First-principles data

gamma-triphosphorus pentanitride (under biaxial strain of +2.4% in the (001) plane, other dimensions fixed) was studied in revTPSS, where its electron band mass equals 0.74 m₀.
Within GGA-PBE, NaScTe2 [I4/mcm] (on the lattice of NaAlTe2) (remark: doubtful) is found to have an electron band mass of 1.03 m₀.